Computed values

According to r²SCAN+SOC, ordered LaZnSi0.5Ge0.5 (space group C2/m, No. 12) (remark: doubtful: it includes the strain energy of another functional's geometry) has a formation energy of -0.8 eV atom⁻¹.

According to DFT-r2SCAN, BaRh2Zn2 (space group I4/mmm, No. 139) has a formation energy of -0.3 eV atom⁻¹.